Simulation summary

Calculations on tetragonal Sn₂Ag₂Ca (I4/mmm) with r2SCAN meta-GGA yield a DOS at the Fermi level of 0.34 per eV per atom.
Calculations on cubic SnMg₆O₈ (Fm3̄m) with r2SCAN meta-GGA yield a bulk elastic modulus of 139 GPa.
With r2SCAN meta-GGA, we obtain for Y6In3O (Cmc21) a per-atom electron population of the occupied Y(4d) states of 1.9, an EF-referenced center of mass of the occupied Y 4d partial DOS of -1.65 eV, a per-atom electron population of the occupied In(5s) states of 1.2, an EF-referenced center of mass of the occupied In 5s partial DOS of -5.79 eV, a per-atom electron population of the occupied In(5p) states of 2.5 and an EF-referenced center of mass of the occupied In 5p partial DOS of -1.81 eV.
With r2SCAN meta-GGA, we obtain for rhombohedral ZnCo₂La (R3m) an enthalpy of formation of -0.12 eV per atom.
With r2SCAN meta-GGA, we obtain for tetragonal CrGaBiO₆ (P4₂nm) an average partial charge on bismuth by Bader partitioning of 2.63 e, an average partial charge on gallium by Bader partitioning of 2.05 e, an average partial charge on chromium by Bader partitioning of 2.12 e and an average partial charge on oxygen by Bader partitioning of -1.13 e.
With r²SCAN+rVV10 shifted to the HSE06 gap, we obtain for Sr3CaH4Br4 (P4mm) a RI (long-wavelength limit) of 1.92, an optical permittivity ε_opt of 3.69, a real refractive index (589 nm) of 1.96, a double refraction at long wavelengths of 0.002, a Δn(589 nm) of 0.006 and an Abbe number Vd of 30.
Calculations on rhombohedral Pu₂NaBr₆ (R3) with r²SCAN+U yield a net magnetic moment μ of 1.22 μB/atom.
Calculations on cubic CdMg₃Se₄ (P4̄3m) with r²SCAN+rVV10 shifted to the HSE06 gap yield a RI (long-wavelength limit) of 2.17, an optical permittivity ε_opt of 4.73, a real refractive index (589 nm) of 2.28, an Abbe number Vd of 14, a lowest photon energy with direct absorption coefficient α_dir ≥ 1 μm⁻¹ of 3.05 eV and a calculated absorption threshold measured from the band-gap energy of 0.02 eV.
With r2SCAN meta-GGA, we obtain for rhombohedral Be₉NbTa₂ (R3̄m) an unscreened free-carrier plasma energy ħω_p of 3.47 eV, an unscreened plasma energy (minimum over polarisation directions) of 3.04 eV, a position of the lowest plasmon resonance of 20.38 eV, a plasmonic figure of merit −ε′/ε″ at 633 nm of 0.01, an αs (opaque sample) of 44 % and a daylight transmittance of a 10 nm film of 25 %.
With r2SCAN meta-GGA, we obtain for trigonal Al₃Be₈Tc (P3m1) a nearest-neighbour Be–Be distance of 2.15 Å, a closest Be–Al contact distance of 2.45 Å and a closest Tc–Be contact distance of 2.49 Å.
Calculations on χ-Fe₅C₂ with r2SCAN meta-GGA yield a mean Bader basin volume V_Bader of Fe of 9.6 Å3 and a mean Bader basin volume V_Bader of C of 8.8 Å3.
Calculations on monoclinic InIrLa₃ (P2₁/m) with r2SCAN meta-GGA yield a stiffness matrix element C46 of 1.2 GPa.